Simulation summary

Task: estimate the DFT (PBE) result for the (100) calcium diantimonide surface (space group Cmcm) (6.8 Å film).
Answer: average DOS within approximately ±0.2 eV of the Fermi level 0.502 states/eV per atom

Q: What does optB88-vdW give for the (110) surface of RhO2 (space group P42/mnm) (6.3 Å film)?
A: The average DOS within approximately ±0.2 eV of the Fermi level is 0.829 states/eV per atom.

Q: What does DFT (PBE) give for Hf2ZrC3 (space group P-3m1)?
A: The average DOS within approximately ±0.2 eV of the Fermi level is 0.139 states/eV per atom.

Task: estimate the DFT (PBEsol) result for the (11-20) Cs2TiPCl surface (space group P-6m2) (8.5 Å film).
Answer: average DOS within approximately ±0.2 eV of the Fermi level 0.495 states/eV per atom, spin polarization P close to the Fermi level 1.79 % and max. atomic spin moment ms 0.641 Bohr magnetons

Task: estimate the DFT (PBEsol) result for a (001)-oriented slab of Mg-Ag compound Mg2Ag (about 10 Å thick, with Cd for the outermost Mg) (remark: doubtful).
Answer: average DOS within approximately ±0.2 eV of the Fermi level 0.365 states/eV per atom

Q: What does DFT (PBEsol) give for the platinum palladium silicide PtPd5Si3 (space group Amm2)?
A: The average DOS within approximately ±0.2 eV of the Fermi level is 0.201 states/eV per atom, the isotropic shear modulus μ (Hill approximation) is 61.20 GPa, the modulus of elasticity (Hill average) is 167.3 GPa, the Poisson's ratio (Hill) is 0.367, the longitudinal sound velocity vl (polycrystalline) is 5.212 km/s and the shear sound speed (polycrystalline) is 2.391 km/s.

Q: What does r2SCAN meta-GGA give for the (100) surface of NbSiAs (space group P4/nmm) (8.7 Å film)?
A: The average DOS within approximately ±0.2 eV of the Fermi level is 0.424 states/eV per atom.

Task: estimate the vdW-DF-cx result for the (100) surface of titanium vanadium oxide TiVO4 (space group P-421m) (4.6 Å film).
Answer: average DOS within approximately ±0.2 eV of the Fermi level 0.368 states/eV per atom, spin polarization P close to the Fermi level 94.85 % and max. atomic spin moment ms 0.837 Bohr magnetons